Computed values

Crystal, Symmetry, Case, Theory, Remark, Result, observed
"F-covered Mo(100) at a coverage of 1.3 F atoms/nm², starting from the clean surface", -, "removal of one surface atom as Mo(g), surface unit cell of 0.79 nm²", r²SCAN+rVV10, "not checked against measurements; a rebuilt layer, which a real surface needn't reach; an upper bound; r2SCAN+rVV10's magnetism here may be an artefact", "energy cost of removal at the easiest site found, with any ligands abstracted from the surface 6.44 eV", -
non-crystalline In–Ga–Zn oxide with [In]:[Ga]:[Zn] = 5:1:6, -, "O atom (neighbours Zn at 1.95 Å (which has 4 O), Zn at 2.07 Å (3 O), In at 2.24 Å (5 O), In at 2.30 Å (6 O); 2.66 Å from the defect) at an O vacancy holding one H (charge 0; as H on metal; the missing O was bonded to 1 In and 3 Zn; nearest metals Zn at 1.9 Å, Zn at 2.0 Å, In at 2.2 Å, Zn at 2.2 Å and Zn at 3.1 Å)", LAK on r²SCAN geometries, a learned potential made the glass; it may ionize in a larger cell; this form is never the stable one in HSE06, spin-up minus spin-down s-electron count in the atomic PAW sphere 0.005 electrons; p-projected spin density integrated over the atomic PAW sphere 0.026 electrons, -
the aqueous cleavage of the Si-O bond of Si(C2H5)(OH)2-OSiH3 (a cluster model of a low-k film or a silane's monolayer) by water, -, "3 further explicit waters, in pure water, associative path", B3LYP-D4/C-PCM, this method missed its lab check, free energy difference at 25 °C between the two points that fix the ωB97M-V barrier (upper minus lower) 116.4 kJ mol⁻¹, -
sublimation 1/2 Ag2(thd)2(PEt3)2(s) → AgC17H34O2P(g), -, P-1 molecular crystal with 2 formula units in the primitive unit cell, rev-vdW-DF2, this method missed its lab check on differences between like compounds; this functional's sublimation energies depend on the pseudopotentials, "static energy of sublimation ΔE_sub, phonons and molecular vibrations excluded 150.4 kJ mol⁻¹; sublimation enthalpy at 298 K, estimated as the static lattice energy magnitude minus 2RT 145.4 kJ mol⁻¹", -
thermal ALD cycle Rh(CH2CHCH2)3 / purge / O2 / purge for Rh on Rh(211), -, "doses: 10 Pa for 2 s then 100 Pa for 10 s, with 5 s purges", a mean-field microkinetic model on optB88-vdW//rev-vdW-DF2 (worse than guessing on published processes), "this model missed its lab check; every site acts as a step edge in the model; the precursor already loosens a ligand as it lands; the model has no sink for the precursor's carbon, so any that stays limits growth; no sign that the precursor is stable; saturation is unsure, as dense layers rebuild the surface", top of the ALD temperature window over a 50 to 400 °C sweep 400 °C, -
nonpolar orthorhombic Pbcn HfO2 co-doped with 6.25 cat.% Al and 3.12 cat.% Ce and charge-compensated by vacancies on 1.56% of the oxygen sites, -, "unstressed, disorder represented by a single Hf29Al2CeO63 quasirandom cell", HSE06 on r²SCAN+rVV10 geometries, not checked against measurements, "HOMO energy relative to the polar Pca2_1 phase, anion-aligned -0.32 eV; anion-aligned conduction band edge, with the polar Pca21 phase's conduction band edge as zero 0.34 eV", -
gas-phase ion-pair formation e⁻ + WO2(OMe)2 → WO(OMe)2⁺ + O⁻ + e⁻, -, -, PBE0-D3(BJ)//ωB97X-D3(BJ), not checked against measurements, thermochemical onset at 0 K 12.68 eV, -
neutral Be atom interacting with a neutral Ge atom in vacuum, -, lowest unrestricted SCF solution located, scalar-relativistic r²SCAN, -, expectation value of the total spin-squared operator S² at r = 0.35 Å 0.00; expectation value of the total spin-squared operator S² at r = 0.4 Å 0.00; expectation value of the total spin-squared operator S² at r = 0.45 Å 0.00; expectation value of the total spin-squared operator S² at r = 0.5 Å 0.00; expectation value of the total spin-squared operator S² at r = 0.6 Å 0.00; expectation value of the total spin-squared operator S² at r = 0.7 Å 0.00, -
yttrium hexaboride (YB6), No. 221, -, r²SCAN, -, cell length a 4.089 Å, a = 4.08 Å (CaB6 type)
"XeF2 on the Ge(100)-(2×1):Cl surface, one Cl on every dimer atom", -, molecularly adsorbed at 0.78 per nm², r²SCAN+rVV10, "at best metastable, as a reacted form is lower in r2SCAN+rVV10", "adsorbate charge state from Bader charge analysis (net charge, electron gain negative) -0.03 e; E_vac(after adsorption) − E_vac(before adsorption) -0.12 eV", -
"TiN(111), with a full layer of O in the places of the next N, after adsorbing 12.9 Cl per nm²", -, "removal of one surface atom as TiCl4(g), surface unit cell of 0.93 nm²", rev-vdW-DF2//r²SCAN+rVV10, "not checked against measurements; a rebuilt layer, which a real surface needn't reach; an upper bound", "energy cost of removal at the easiest site found, with any ligands abstracted from the surface 0.52 eV", -
HZO (HfZrO4), No. 7, "gallium substituting for hafnium (Ga_Hf), spin magnetic moments of 1 and 0 μB in charge states 0 and -1, respectively", HSE06, the same atoms are lower as another defect, ΔQ in the one-dimensional configuration coordinate diagram (0/-1) 3.19 amu^½ Å; largest shift in atomic position between the relaxed 0 and -1 charge states 0.21 Å, -